DFT results

| crystal | space group | functional | heat of formation [eV per atom] |
|---|---|---|---|
| triclinic Ba3O4S5Sc2Zr | P1 | PBEsol | -2.47 |
| tetragonal As2In4NP | I-4 | r2SCAN+D4 | -0.24 |
| Zr5In | P-62m | HSE06 | -0.13 |
| orthorhombic LuN2OTa | Ima2 | r²SCAN | -2.16 |